{"compound": "GeTaF7", "space_group": "#11", "method": "r²SCAN+rVV10 shifted to the HSE06 gap", "direct absorption edge (α = 1 μm⁻¹) [eV]": 5.91, "calculated absorption onset relative to the band gap [eV]": 0.04, "direct absorption edge (α = 10 μm⁻¹) [eV]": 6.03, "optical absorption coefficient for vertical transitions at a wavelength of 589 nm [per μm]": 0.00, "ideal PCE at 0.5 μm absorber thickness (direct transitions only) [%]": 0.0}
{"compound": "Rb2TcBr5F", "space_group": "#107", "method": "r²SCAN+rVV10 shifted to the HSE06 gap", "direct absorption edge (α = 1 μm⁻¹) [eV]": 3.16, "calculated absorption onset relative to the band gap [eV]": 0.30, "direct absorption edge (α = 10 μm⁻¹) [eV]": 3.24, "optical absorption coefficient for vertical transitions at a wavelength of 589 nm [per μm]": 0.00, "ideal PCE at 0.5 μm absorber thickness (direct transitions only) [%]": 3.0}